DFT results

At the DFT-r2SCAN level, CsTlGeF6 (space group P312) shows a nearest neighbours (Ge–F) of 1.81 Å, a nearest neighbours (Tl–F) of 2.73 Å and a nearest neighbours (Cs–F) of 3.05 Å.